DFT-PBEsol gives Mg2GaAlIn2O8 (space group Cm, #8) an average volume per atom of 11.3 A^3/atom.
DFT-PBEsol predicts that La2IrPd (space group P4/mmm, #123) has an average volume per atom of 22.9 A^3/atom.
PET-OMat-S (machine-learned potential) predicts that rock salt indium(II) selenide (space group Fm-3m, #225) has an average volume per atom of 26.1 A^3/atom.
DFT-r2SCAN gives Ca2Nb2SnGe (space group Cmcm, #63) an average volume per atom of 23.5 A^3/atom.